Calculated properties

According to DFT-PBEsol, CdZnO2 in P3m1 (-1% uniaxial strain parallel to [0001]) has a lattice constant a of 3.398 Å, a lattice constant c of 11.14 Å, a density of 6.252 g/cm³, a mean distance to the nearest neighbour of 2.038 Å, a shortest distance from O to its first shell of neighbours of 1.941 Å and a longest distance from O to its first shell of neighbours of 2.201 Å. According to DFT-PBEsol, In2Fe2CSe in P4mm (-1.6% biaxial strain in the (001) plane) has a lattice constant a of 3.514 Å, a lattice constant c of 8.284 Å, a density of 7.019 g/cm³, a mean distance to the nearest neighbour of 2.322 Å, a shortest distance from In to its first shell of neighbours of 2.817 Å and a longest distance from In to its first shell of neighbours of 3.736 Å. At the r²SCAN+rVV10 level, Al2B4N3P3 in Amm2 shows a lattice constant a of 6.772 Å, a lattice constant b of 3.084 Å, a lattice constant c of 16.13 Å, a density of 2.289 g/cm³ and a mean distance to the nearest neighbour of 1.660 Å. According to DFT-PBEsol, W3MoO12 in I4mm has a lattice constant a of 7.524 Å, a lattice constant c of 7.877 Å, a density of 6.252 g/cm³, a mean distance to the nearest neighbour of 1.826 Å, a shortest distance from W to its first shell of neighbours of 1.753 Å and a longest distance from W to its first shell of neighbours of 1.904 Å. According to DFT-PBE, SrZrGaSb in Amm2 (-2% uniaxial strain parallel to [100]) has a lattice constant a of 3.959 Å, a lattice constant b of 4.226 Å, a lattice constant c of 13.21 Å, a density of 5.567 g/cm³, a mean distance to the nearest neighbour of 2.911 Å and a shortest distance from Zr to its first shell of neighbours of 2.895 Å. At the DFT-PBEsol level, HfZrN2 in P4/mmm (+0.8% biaxial strain in the (001) plane) shows a lattice constant a of 3.225 Å, a lattice constant c of 4.504 Å, a density of 10.56 g/cm³, a mean distance to the nearest neighbour of 2.252 Å, a shortest distance from N to its first shell of neighbours of 2.252 Å and a longest distance from N to its first shell of neighbours of 2.280 Å. At the DFT-PBEsol level, Ti5C2N3 in I4/mmm shows a lattice constant a of 2.997 Å, a lattice constant c of 21.20 Å, a density of 5.329 g/cm³, a mean distance to the nearest neighbour of 2.113 Å, a shortest distance from C to its first shell of neighbours of 2.107 Å and a longest distance from C to its first shell of neighbours of 2.127 Å. At the DFT-PBEsol level, Sr10Ge3Si3 in F222 shows a lattice constant a of 11.31 Å, a lattice constant b of 11.33 Å, a lattice constant c of 15.68 Å, a density of 3.897 g/cm³, a mean distance to the nearest neighbour of 3.080 Å and a shortest distance from Sr to its first shell of neighbours of 3.224 Å. At the DFT-PBEsol level, Pb2SnSSe2 in Immm (+1.5% uniaxial strain parallel to [100]) shows a lattice constant a of 4.286 Å, a lattice constant b of 5.999 Å, a lattice constant c of 12.59 Å, a density of 7.418 g/cm³, a mean distance to the nearest neighbour of 2.964 Å and a shortest distance from Se to its first shell of neighbours of 2.976 Å. At the DFT-PBEsol level, AlInGa4As6 in Cm (+3.6% biaxial strain parallel to (001)) shows a lattice constant a of 7.273 Å, a lattice constant b of 12.60 Å, a lattice constant c of 6.943 Å, a density of 4.849 g/cm³, a mean distance to the nearest neighbour of 2.480 Å and a shortest distance from Al to its first shell of neighbours of 2.455 Å. At the PBE+D3(BJ) level, γ-gallium monoselenide (+0.8% biaxial strain parallel to (0001)) shows a lattice constant a of 3.810 Å, a lattice constant c of 23.67 Å, a density of 4.979 g/cm³, a mean distance to the nearest neighbour of 2.471 Å, a shortest distance from Se to its first shell of neighbours of 2.490 Å and a longest distance from Se to its first shell of neighbours of 2.491 Å. As measured, unstrained GaSe (phase not stated) has a density of 5.03 g/cm³ (298 K). As measured, unstrained GaSe (rhombohedral, 12 atoms per hexagonal cell, R3m) has a = 3.75, c = 23.91 Å (Se-rich, 52 to 53.5 at.% Se). At the DFT (LDA) level, InAlN2 in P3m1 (+1.5% biaxial strain parallel to (0001)) shows a lattice constant a of 3.333 Å, a lattice constant c of 5.363 Å, a density of 5.467 g/cm³, a mean distance to the nearest neighbour of 1.951 Å, a shortest distance from N to its first shell of neighbours of 1.859 Å and a longest distance from N to its first shell of neighbours of 2.165 Å.